Simulation summary

crystal & system & theory & remark & result \\
\hline
amorphous gallium-zinc oxide (1:5 Ga:Zn) & Zn atom (bonded to 4 O; 3.30 Å from the defect) at interstitial H (charge +1; as a hydroxyl; nearest metals Ga at 2.5 Å, Zn at 2.6 Å, Zn at 2.9 Å, Zn at 2.9 Å and Zn at 3.0 Å) & HSE06 on r2SCAN geometries & such values missed their lab check; a learned potential made the glass & ⁶⁷Zn C_Q -20.3 MHz \\
amorphous In-Zn oxide (In:Zn = 1:5) & Zn atom (bonded to 4 O; 2.37 Å from the defect) at interstitial H (charge +1; as a hydroxyl; nearest metals Zn at 2.4 Å, Zn at 2.4 Å, Zn at 2.6 Å, Zn at 2.6 Å and In at 2.7 Å) & r2SCAN meta-GGA & such values missed their lab check; a learned potential made the glass & ⁶⁷Zn C_Q 24.2 MHz; quadrupolar asymmetry parameter η$_Q$ 0.53 \\